compound  system  functional  remark  conduction band minimum below the vacuum level [eV]
PtZrSnSe6  ultrathin sheet  HSEsol  -  4.9
Ga6Te3Se2S  sheet  PBE  doubtful  4.1